Compound & Symmetry & Functional & Result \\
\hline
rhombohedral manganese indium hafnium oxide MnIn2HfO6 & R3 & r2SCAN+U & 5d orbital population per Hf atom (occupied states) 1.7; DOS-weighted average of E − E_VBM over occupied Hf 5d states -4.24 eV; 2p orbital population per O atom (occupied states) 5.0; DOS-weighted average of E − E_VBM over occupied O 2p states -3.19 eV \\
monoclinic Ti8Ge2Sb & C2/m & r2SCAN & max. atomic-sphere spin moment ms 0.79 Bohr magnetons \\